r2SCAN+rVV10 gives NaGa2Ge2 in Imm2 an E_f of -0.06 eV per atom.
DFT (r2SCAN) predicts that Cr23C6-type Mo2Co21B6 has an E_f of -0.13 eV per atom.